{"compound": "nitrogen vacancy near the Si2N2O/Si(001) interface", "system": "within a-Si2N2O, 4.3 Å beyond interface 1, first shell of 3 Si", "method": "HISS", "remark": "one site in one model; shallow levels aren't counted", "q(EF = E_VBM), Si [e]": 1, "stable charge state with the Fermi level at the conduction band minimum of Si [e]": -1}
{"compound": "As at the Σ3 (111)[1-10] symmetric tilt grain boundary in fcc Cu", "system": "one solute atom per 0.66 nm²", "method": "r2SCAN", "remark": "only its sign was checked against measurements", "effect of solute on work of separation, per solute atom, Rice-Wang (positive = cohesion-enhancing, negative = embrittling), ground-state solute site on either fracture surface [eV]": -1.31, "solute-induced change in work of separation, with the solute at its most stable site on either fracture surface [J m⁻²]": -0.32}
{"compound": "bare monoclinic ZrO2(-111)", "system": "C atom (in C12H10Co2O6; bonded to O, C and 2 Co) of reacted dicobalt hexacarbonyl tert-butylacetylene (rearranged), coverage 0.75 per nm²", "method": "r²SCAN+rVV10", "remark": "other products may be lower", "length of the C–O bond [Å]": 1.24, "carbon–carbon bond length [Å]": 1.45, "shortest C–Co bond length [Å]": 1.99, "longest C–Co bond length [Å]": 2.31, "height along the surface normal, measured from the adsorbate-free slab's topmost heavy atom [Å]": 1.9}
{"compound": "rutile TiO2", "space_group": "P4_2/mnm, tetragonal", "system": "iridium dopant on a titanium site, charge 0, spin 1/2, about C2h symmetry, nucleus: O with 2 Ti at 1.91 to 1.95 Å and 1 Ir at 2.02 Å, 2.02 Å from the atom with the most spin, mean of 2 alike", "method": "r²SCAN on HSE06 geometries", "remark": "in a test radical the isotropic part was over 25% off the all-electron value", "isotropic part of the ¹⁷O hyperfine tensor [MHz]": -1.43, "A_dip(¹⁷O) (A∥ = A_iso + 2A_dip) [MHz]": -1.59}